DFT results

* lone rhodium adatom at an A step on Rh(111) whose edge has magnesium in every second site: r2SCAN+rVV10 (remark: this method missed its lab check on metal adatoms; the adatom is metastable, as it's lower once it enters or rearranges the surface; the slab's magnetism may be an artefact; the added element's arrangement is assumed) adsorption energy at the step's foot, from the free atom (negative if bound) -5.352 eV
* Ru adatom at a close-packed Cu(100) step: PBEsol (remark: the same calculation in r2SCAN+rVV10 missed its lab check on metal adatoms; the adatom is metastable, as it's lower once it enters or rearranges the surface) adsorption energy at the step's foot, from the free atom (negative if bound) -5.169 eV
* homoepitaxial Ru adatom at the A step of Ru(0001) (square microfacet, Ge in every third edge site): r2SCAN+rVV10 (remark: this method missed its lab check on metal adatoms; functionals disagree on its spin; the slab's magnetism may be an artefact; the added element's arrangement is assumed) adsorption energy at the step's foot, from the free atom (negative if bound) -6.271 eV